{"compound": "TaC(001)/monoclinic HfO2(001)/TaC(001)", "system": "O atom (bonded to 4 Hf at 2.07 to 2.36 Å; 5.0 Å into the monoclinic HfO2(001) from the electrode's outer plane) in a stack", "method": "PBEsol ΔSCF on r2SCAN geometries", "remark": "atoms' shifts narrowly missed their lab check; one small model of the interface; the oxide's binding energies are probably too high", "BE(O 1s) from the Fermi level after calibration against a single measured line [eV]": 531.89}
{"compound": "clean monoclinic HfO2(-111) surface", "system": "surface O atom (bonded to 3 Hf, and to Mo of the adsorbate; 0.4 Å below the adsorbate-free surface's top heavy atom) beside reacted MoF6 (split into F5Mo (on Hf and O) and F (on Hf)), surface coverage 0.76 nm⁻²", "method": "HSE06 ΔSCF on r2SCAN+rVV10 geometries", "remark": "its lab check passed, but had no case like this; other products may be lower", "O 1s XPS binding energy referred to the vacuum level of the surface before adsorption and calibrated to a single measured peak [eV]": 535.76, "binding energy offset of the oxygen 1s photoemission peak from the substrate's own peak [eV]": 0.27}
{"compound": "SiO2(101) (α-cristobalite, single SiOH: 4.9 nm⁻²)", "system": "surface O atom (bonded to Si, and to Si of the adsorbate; 0.1 Å above the adsorbate-free surface's top heavy atom) beside the adsorbed product of the step O-SiMe2(NMe2)* + iPrOH → O-SiMe2(OiPr)* + HNMe2 (earlier: SiMe2(NMe2)2 binds at O-H and loses NMe2 as HNMe2), surface coverage 0.61 nm⁻²", "method": "r2SCAN ΔSCF on r2SCAN+rVV10 geometries", "remark": "its lab check passed, but had no case like this; the product may have lower forms", "O 1s XPS binding energy referred to the vacuum level of the surface before adsorption and calibrated to a single measured peak [eV]": 537.87, "binding energy offset of the oxygen 1s photoemission peak from the substrate's own peak [eV]": -0.10, "ΔBE_initial(O 1s) vs. substrate peak [eV]": -0.09, "final-state term of ΔEB(O 1s) relative to the substrate peak [eV]": -0.01}
{"compound": "Si(100)-(2×1), with one H on each dimer atom", "system": "O atom (in Cl2HMoO; bonded to Mo) of reacted MoO2Cl2 (split into Cl2HMoO (with H from the slab, on Si) and O (on Si)), coverage 0.85 per nm²", "method": "r2SCAN ΔSCF on r2SCAN+rVV10 geometries", "remark": "its lab check passed, but had no case like this; other products may be lower; less sure, as electrons probably drifted into a level that the hole pulls down", "O 1s XPS binding energy referred to the vacuum level of the surface before adsorption and calibrated to a single measured peak [eV]": 535.84}
{"compound": "amorphous Al2O3 sandwiched between Mo(110) electrodes with 6.2 additional O atoms/nm²", "system": "O atom (bonded to 1 Si at 1.63 Å and 2 Al at 1.78 to 2.00 Å; bonded to the added Si; 3.3 Å into the amorphous Al2O3 from the electrode's outer plane) at Si on Al's site (2.9 Å into the amorphous Al2O3 from the electrode's outer plane) in a stack", "method": "PBEsol ΔSCF on r2SCAN geometries", "remark": "atoms' shifts narrowly missed their lab check; one small model of the interface; the stack has a lower, rebuilt form; includes a wider rearrangement of the stack; the oxide's binding energies are probably too high", "BE(O 1s) from the Fermi level after calibration against a single measured line [eV]": 533.23}
{"compound": "Mo(110) with half a monolayer of O adsorbed at three-fold hollows in a (2×1) pattern", "system": "O atom (in CO; bonded to C) of reacted tricarbonyl(1,3-cyclohexadiene)ruthenium (split into C8H8O2Ru (on Mo and O) and CO (on Mo)), surface coverage 0.89 nm⁻²", "method": "PBEsol ΔSCF on r2SCAN+rVV10 geometries", "remark": "its lab check passed, but had no case like this; other products may be lower", "O 1s core-electron binding energy (CEBE) from EF on a scale anchored to one measured line [eV]": 531.34}
{"compound": "clean Cu(111)", "system": "O atom (bonded to H and O, and to Cu of the surface) of intact adsorbed H2O2, surface coverage 1.14 nm⁻²", "method": "PBEsol ΔSCF on r2SCAN+rVV10 geometries", "remark": "at best metastable, as a reacted form is lower", "O 1s core-electron binding energy (CEBE) from EF on a scale anchored to one measured line [eV]": 533.01}
{"compound": "α-Al2O3 (0001) (hydroxylated, bridging OH: 15.3 nm⁻²)", "system": "surface O atom (bonded to 2 Al, and to Hf of the adsorbate; accepting an H bond from O; 0.1 Å above the adsorbate-free surface's top heavy atom; one of 2 alike) beside the adsorbed product of the step O-H* + O-Hf(OH)3* → (O)2Hf(OH)2* + H2O (earlier: HfCl4 binds at O-H and loses Cl as HCl, then H2O replaces the grafted group's Cl with OH, releasing HCl (three times)), surface coverage 0.73 nm⁻²", "method": "r2SCAN ΔSCF on r2SCAN+rVV10 geometries", "remark": "its lab check passed, but had no case like this; the product may have lower forms", "O 1s XPS binding energy referred to the vacuum level of the surface before adsorption and calibrated to a single measured peak [eV]": 534.03, "binding energy offset of the oxygen 1s photoemission peak from the substrate's own peak [eV]": -0.21, "ΔBE_initial(O 1s) vs. substrate peak [eV]": -0.12, "final-state term of ΔEB(O 1s) relative to the substrate peak [eV]": -0.09}
{"compound": "clean Rh(111)", "system": "O atom (bonded to H and C) of intact adsorbed acetic acid, surface coverage 1.01 nm⁻²", "method": "RPBE ΔSCF on r2SCAN+rVV10 geometries", "O 1s core-electron binding energy (CEBE) from EF on a scale anchored to one measured line [eV]": 533.04}
{"compound": "hydroxylated monoclinic ZrO2(-111) surface (4.5 bridging OH/nm²)", "system": "surface O atom (bonded to H and Zr, and to Zr of the adsorbate; 0.2 Å above the adsorbate-free surface's top heavy atom) beside the adsorbed product of the step (O)2Zr(NMe2)2* + H2O → (O)2Zr(NMe2)(OH)* + HNMe2 (earlier: Zr(NMe2)4 binds at O-H and loses NMe2 as HNMe2, then the grafted group loses NMe2 as HNMe2 to another O-H), surface coverage 0.75 nm⁻²", "method": "PBEsol ΔSCF on r2SCAN+rVV10 geometries", "remark": "its lab check passed, but had no case like this; the product may have lower forms", "O 1s XPS binding energy referred to the vacuum level of the surface before adsorption and calibrated to a single measured peak [eV]": 536.15, "binding energy offset of the oxygen 1s photoemission peak from the substrate's own peak [eV]": 1.32}
{"compound": "Ir(111), with a quarter layer of O in fcc hollows (2×2)", "system": "surface O atom (bonded to H and 2 Ir; donating an H bond to I; 0.5 Å above the adsorbate-free surface's top heavy atom) beside reacted HI (split into I (on Ir) and H (on O)), coverage 0.98 per nm²", "method": "r2SCAN ΔSCF on r2SCAN+rVV10 geometries", "remark": "its lab check passed, but had no case like this; other products may be lower", "O 1s core-electron binding energy (CEBE) from EF on a scale anchored to one measured line [eV]": 530.62}
{"compound": "amorphous HfO2 between W(110) electrodes with 6.2 more O per nm²", "system": "O atom (bonded to 3 Hf at 2.02 to 2.07 Å; 4.0 Å into the amorphous HfO2 from the electrode's outer plane) in a stack", "method": "PBEsol ΔSCF on r2SCAN geometries", "remark": "atoms' shifts narrowly missed their lab check; one small model of the interface; the stack has a lower, rebuilt form; the oxide's binding energies are probably too high", "BE(O 1s) from the Fermi level after calibration against a single measured line [eV]": 531.40}
{"compound": "gaseous triisopropoxoaluminium (Al(OiPr)3)", "system": "O atom (bonded to C and Al; one of 3 alike), free molecule", "method": "HSE06 ΔSCF on r2SCAN+rVV10 geometries", "remark": "its lab check passed, but lacked some of these elements", "oxygen 1s ionisation energy referred to the vacuum level and calibrated against one measured line [eV]": 536.90, "O 1s core-level shift with respect to O bound to 2 H atoms in gaseous H2O [eV]": -3.00}
{"compound": "Ge(100)-(2×1):H,OH with one of each on every dimer and all OH along the same edge of the row", "system": "surface O atom (bonded to Ge, and to B of the adsorbate; level with the adsorbate-free surface's top heavy atom) beside the adsorbed product of the step O-H* + BCl3 → O-BCl2* + HCl, surface coverage 0.78 nm⁻²", "method": "PBEsol ΔSCF on r2SCAN+rVV10 geometries", "remark": "its lab check passed, but had no case like this; the product may have lower forms", "O 1s XPS binding energy referred to the vacuum level of the surface before adsorption and calibrated to a single measured peak [eV]": 536.42}
{"compound": "pristine RuAl(110)", "system": "O atom (bonded to C, and to Al and Ru of the surface) of intact adsorbed HCOOH, surface coverage 1.00 nm⁻²", "method": "RPBE ΔSCF on r2SCAN+rVV10 geometries", "remark": "its lab check passed, but had no case like this; at best metastable, as a reacted form is lower", "O 1s core-electron binding energy (CEBE) from EF on a scale anchored to one measured line [eV]": 531.39}
{"compound": "hydroxylated wurtzite ZnO(0001) (5.6 bridging OH/nm²)", "method": "PBEsol ΔSCF on r2SCAN+rVV10 geometries", "remark": "the slab has an unscreened polarization field", "O 1s binding energy (interior line, about 5 Å deep, referenced to the vacuum level, calibrated to one measured line) [eV]": 533.52}
{"compound": "InGaZnO4 (amorphous, bare surface)", "system": "surface O atom (bonded to Ga, Zn and In, and to Al of the adsorbate; 1.7 Å below the adsorbate-free surface's top heavy atom) beside intact adsorbed AlCl3, surface coverage 0.86 nm⁻²", "method": "r2SCAN ΔSCF on r2SCAN+rVV10 geometries", "remark": "its lab check passed, but had no case like this; one small patch, and a learned potential made the glass", "O 1s XPS binding energy referred to the vacuum level of the surface before adsorption and calibrated to a single measured peak [eV]": 536.86, "binding energy offset of the oxygen 1s photoemission peak from the substrate's own peak [eV]": 0.82, "ΔBE_initial(O 1s) vs. substrate peak [eV]": 0.60, "final-state term of ΔEB(O 1s) relative to the substrate peak [eV]": 0.22}
{"compound": "OH/H-terminated Si0.5Ge0.5(100) (OH on Si and H on Ge of each dimer, alternating sides along the row)", "system": "O atom (bonded to 2 Si of the surface; accepting an H bond from O) of reacted H2O2 (split into O (on Si), OH (on Si) and H2O (with OH from the slab, with no bond to the surface)), surface coverage 0.82 nm⁻²", "method": "PBEsol ΔSCF on r2SCAN+rVV10 geometries", "remark": "one random arrangement of the alloy; other products may be lower", "O 1s XPS binding energy referred to the vacuum level of the surface before adsorption and calibrated to a single measured peak [eV]": 535.88}
{"compound": "monoclinic HfO2(001) between Ti3AlC(001) electrodes", "system": "O atom (bonded to 1 Al at 1.87 Å and 2 Hf at 2.02 to 2.21 Å; 1.7 Å into the monoclinic HfO2(001) from the electrode's outer plane) in a stack", "method": "PBEsol ΔSCF on r2SCAN geometries", "remark": "atoms' shifts narrowly missed their lab check; one small model of the interface; the stack's own moments are left out; the oxide's binding energies are probably too high", "BE(O 1s) from the Fermi level after calibration against a single measured line [eV]": 531.10}
{"compound": "amorphous Al2O3 sandwiched between TaN(001) electrodes with 4.8 additional O atoms/nm²", "system": "O atom (bonded to 4 Al at 1.82 to 1.96 Å; 4.3 Å into the amorphous Al2O3 from the electrode's outer plane) in a stack", "method": "PBEsol ΔSCF on r2SCAN geometries", "remark": "atoms' shifts narrowly missed their lab check; one small model of the interface; the stack has a lower, rebuilt form; the oxide's binding energies are probably too high", "BE(O 1s) from the Fermi level after calibration against a single measured line [eV]": 532.05}
{"compound": "β-Si3N4(0001) (6.0 NH2/nm², 6.0 NH/nm²)", "system": "O atom (bonded to N and Si of the surface) of reacted atomic O (turned into H2NO (with NH2 from the slab, on Si)), surface coverage 0.67 nm⁻²", "method": "PBEsol ΔSCF on r2SCAN+rVV10 geometries", "remark": "its lab check passed, but had no case like this; other products may be lower", "O 1s XPS binding energy referred to the vacuum level of the surface before adsorption and calibrated to a single measured peak [eV]": 536.45}
{"compound": "Ru(0001), with a quarter layer of O in hcp hollows (2×2)", "system": "O atom (bonded to Mo) of intact adsorbed MoO2Cl2, coverage 0.99 per nm²", "method": "r2SCAN ΔSCF on r2SCAN+rVV10 geometries", "remark": "its lab check passed, but had no case like this; at best metastable, as a reacted form is lower", "O 1s core-electron binding energy (CEBE) from EF on a scale anchored to one measured line [eV]": 529.63}
{"compound": "bare Al(111)", "system": "O atom (in C8H10O2Ru; bonded to C; one of 2 alike) of the adsorbed product of the step Ru(dmbd)(CO)3 → Ru(dmbd)(CO)2* + CO* (dmbd = 2,3-dimethylbutadiene), coverage 0.91 per nm²", "method": "RPBE ΔSCF on r2SCAN+rVV10 geometries", "remark": "its lab check passed, but had no case like this; the product may have lower forms", "O 1s core-electron binding energy (CEBE) from EF on a scale anchored to one measured line [eV]": 532.75}
{"compound": "pristine TiN(100)", "system": "O atom (bonded to C, and to Ti of the surface; O-C 1.24 Å, O-surface Ti 2.10 Å) of intact adsorbed W(CO)6, surface coverage 0.86 nm⁻²", "method": "PBEsol ΔSCF on r2SCAN+rVV10 geometries", "remark": "its lab check passed, but had no case like this", "O 1s core-electron binding energy (CEBE) from EF on a scale anchored to one measured line [eV]": 531.80}
{"compound": "amorphous HfO2 film with TiN(001) top and bottom electrodes", "system": "O atom (bonded to 2 Hf at 1.91 to 2.03 Å with an angle of 126°; 4.3 Å into the amorphous HfO2 from the electrode's outer plane) in a stack", "method": "LAK ΔSCF on r2SCAN geometries", "remark": "atoms' shifts narrowly missed their lab check; one small model of the interface; the stack has a lower, rebuilt form; the oxide's binding energies are probably too high", "BE(O 1s) from the Fermi level after calibration against a single measured line [eV]": 530.82}
{"compound": "clean W(110)", "system": "O atom (in C6H15O3Si; bonded to C and Si, and to W of the surface; one of 2 alike) of reacted Si(OEt)4 (split into C6H15O3Si (on W) and C2H5O (on W)), surface coverage 0.88 nm⁻²", "method": "r2SCAN ΔSCF on r2SCAN+rVV10 geometries", "remark": "its lab check passed, but had no case like this; other products may be lower", "O 1s core-electron binding energy (CEBE) from EF on a scale anchored to one measured line [eV]": 532.21}